According to RPBE, Ag diffusion along the (10-11)[1-210] symmetric tilt grain boundary in hcp Ru (remark: the same calculation in r2SCAN missed its lab check) has a ΔE_seg (reference: most stable solute site in bulk Ru, negative = segregation favored) of -0.31 eV.
According to RPBE, diffusion of Zn along the Ru(0001)–TiN(111) coincidence boundary, TiN being Ti-terminated (commensurate 16:13 interface supercell, rotated 13.9°, TiN strained 0.3%/0.3%) (remark: the same calculation in r2SCAN missed its lab check; an idealized interface) has a ΔE_seg (reference: most stable solute site in bulk Ru, negative = segregation favored) of -0.50 eV.